Compound, Space group, Method, Mean atomic volume [Å^3/atom]
MnZnS2, P-4m2, r2SCAN+rVV10, 19.7